Computed values

Within r2SCAN+rVV10, tetragonal (P42/nmc) ZrO2 with Ba on 6.25% of the cation sites and compensating vacancies on 3.12% of the O sites (stress-free, one quasi-random Zr30Ba2O62 cell) (remark: the tetragonal cell is distorted, and is tetragonal only on average) is found to have a ρ of 6.040 g cm⁻³ and an effective polar optical phonon frequency of 232 1/cm.
hexagonal wurtzite AlN having Be on 12.5% of its cation sites and compensating vacancies on 4.17% of its N sites (σ = 0, single SQS configuration, Al42Be6N46) was studied in r2SCAN+rVV10, where its ρ equals 3.104 g cm⁻³, its effective polar phonon frequency perpendicular to c equals 678 1/cm and its effective polar phonon frequency for E ∥ c equals 608 1/cm.
the P21/c monoclinic phase of ZrO2 with Ce dopants occupying 6.25% of cation sites (in-plane lattice fixed to the polar phase's (001) plane at 0% biaxial strain, most stable orientation of this phase, one Zr30Ce2O64 special quasirandom structure) was studied in r2SCAN+rVV10, where its ρ equals 5.949 g cm⁻³ and its effective polar optical phonon frequency equals 341 1/cm.
Hf0.5Zr0.5O2 (Pca2₁) doped with Sn at 6.25% of the cation sublattice (σ = 0, single SQS configuration, Hf15Zr15Sn2O64) was studied in r2SCAN+rVV10, where its ρ equals 8.219 g cm⁻³ and its effective polar optical phonon frequency equals 307 1/cm.
Within rev-vdW-DF2, solid Ni(C6H14NO)2 (C6H14NO has SMILES CN(C)C(C)(C)C[O-]) (molecular crystal, space group Pbca, Z = 4) is found to have a mass density of 1.428 g cm⁻³, a smallest lattice constant of 7.239 Å, an intermediate lattice parameter of 10.590 Å, a maximum cell length of 17.663 Å and a lowest optical phonon frequency at Γ of 25 1/cm.
Within r2SCAN+rVV10, Ca-substituted polar orthorhombic HfO2 with Ca on 6.25% of cation sites and 3.12% of the O sites vacant to compensate it ((111) thin film under 0% biaxial strain, one quasirandom Hf30Ca2O62 supercell) is found to have a ρ of 9.963 g cm⁻³ and an effective polar optical phonon frequency of 304 1/cm.
Within r2SCAN+rVV10, wurtzite Al0.67Sc0.33N carrying Be on the cation sublattice at 2.08% site occupancy and O on the anion sublattice at 2.08% site occupancy (σ = 0, single SQS configuration, Al31Sc16BeN47O) is found to have a ρ of 3.376 g cm⁻³, an effective polar phonon frequency perpendicular to c of 612 1/cm and an effective polar phonon frequency for E ∥ c of 487 1/cm.
polar orthorhombic (Pca21) ZrO2 with La on 3.12% of the cation sites and F on 1.56% of the anion sites (stress-free, one quasi-random Zr31LaO63F cell) was studied in r2SCAN+rVV10, where its ρ equals 6.041 g cm⁻³ and its effective polar optical phonon frequency equals 299 1/cm.
ZrO2 in the polar orthorhombic Pca2_1 structure with Nb replacing 12.5% of the cations and 3.12% of the cation sites left empty for charge compensation (σ = 0, single SQS configuration, Zr27Nb4O64) was studied in r2SCAN+rVV10, where its ρ equals 5.963 g cm⁻³ and its effective polar optical phonon frequency equals 294 1/cm.
Within r2SCAN+rVV10, wurtzite GaN with Y on 33.3% of the cation sites ((0001) film at +3% biaxial strain, one quasi-random Ga32Y16N48 cell) is found to have a ρ of 5.500 g cm⁻³, an effective polar phonon frequency perpendicular to c of 443 1/cm and an effective polar phonon frequency for E ∥ c of 366 1/cm.
Within rev-vdW-DF2, solid Ni(hfac)2(thf)2 (molecular crystal, space group P42/mnm, 2 formula units per primitive cell) is found to have a mass density of 1.800 g cm⁻³, a lattice constant a of 8.542 Å and a lattice constant c of 15.601 Å.
Within r2SCAN+rVV10, Hf0.5Zr0.5O2 (Pca2₁) doped with Ce at 18.8% of the cation sublattice (σ = 0, single SQS configuration, Hf13Zr13Ce6O64) is found to have a ρ of 7.963 g cm⁻³ and an effective polar optical phonon frequency of 279 1/cm.
Yb-substituted polar orthorhombic HfO2 with Yb on 18.8% of cation sites and 4.69% of the O sites vacant to compensate it (σ = 0, single SQS configuration, Hf26Yb6O61) was studied in r2SCAN+rVV10 (remark: the polar phase is strongly distorted; a more distorted form of the stress-free polar phase is lower), where its ρ equals 10.235 g cm⁻³ and its effective polar optical phonon frequency equals 269 1/cm.
tetragonal (P42/nmc) Hf0.5Zr0.5O2 with uncompensated O vacancies on 1.56% of the O sites (in-plane lattice fixed to the polar phase's (001) plane at -2% biaxial strain, most stable orientation of this phase, one Hf16Zr16O63 special quasirandom structure) was studied in r2SCAN+rVV10, where its ρ equals 8.362 g cm⁻³ and its effective polar optical phonon frequency equals 182 1/cm.
Within r2SCAN+rVV10, HfO2 (Pca2₁) doped with Ce at 6.25% of the cation sublattice ((111) thin film under -2% biaxial strain, one quasirandom Hf30Ce2O64 supercell) is found to have a ρ of 10.513 g cm⁻³ and an effective polar optical phonon frequency of 315 1/cm.
Within r2SCAN+rVV10, Ba/Mo co-substituted ZrO2 (monoclinic, P21/c) with cation fractions of 6.25% and 6.25%, respectively (σ = 0, single SQS configuration, Zr28Ba2Mo2O64) (remark: the monoclinic phase is strongly distorted) is found to have a ρ of 5.764 g cm⁻³ and an effective polar optical phonon frequency of 301 1/cm.